First-principles data

titanium oxybromide [Pmmn] by vdW-DF-cx -> theoretical bandgap 0.00 eV; vs measured: band gap = 1.65 eV
bismuth thiophosphate [Ibca] by AM05 -> theoretical smallest valence-to-conduction band separation at the same k-point 1.41 eV
chalcopyrite zinc silicon arsenide [I-42d] by r2SCAN meta-GGA -> E_coh 3.25 eV/atom
Hf2InC MAX phase [P63/mmc] by r2SCAN+rVV10 -> mean atomic volume 17.4 Å^3/atom